At the r2SCAN meta-GGA level, Y3ScO6 (R-3) (-1% strain applied along the [11-20] axis) shows a lattice constant c of 11.01 Å, a density of 4.817 g/cm³, a mean distance to the nearest neighbour of 2.149 Å, a shortest distance from Sc to its first shell of neighbours of 2.098 Å, a longest distance from Sc to its first shell of neighbours of 2.145 Å and a mean transverse strain of 0.319 %.